{"formula": "gaseous Ni(OH)(iPr-amd)⁺", "case": "quartet, cation of: (N,N'-diisopropylacetamidinato)(hydroxo)nickel", "xc": "ωB97X-D3(BJ)", "remark": "a ground state's spin is unsure", "Ni–O distance [Å]": 1.713, "center–ligand internuclear distance R(Ni–N) [Å]": 2.009, "θ_N-Ni-N [°]": 65, "smallest nitrogen–nickel–oxygen angle [°]": 143, "maximum bond angle θ(N-Ni-O) [°]": 145}